B2GP-PLYP-D3(BJ)//ωB97X-D3(BJ) gives the gas-phase dissociative electron attachment e⁻ + RhO → Rh⁻ + O (remark: not checked against measurements; an atom's spin-orbit lowering may be too small) an E$_{th}$ (thermochemical, 0 K) of 3.29 eV.